DFT results

cubic GeO$_{6}$OsSr$_{2}$ (Fm$\bar{3}$m, cubic) | revPBE | volume: 12 Å³/atom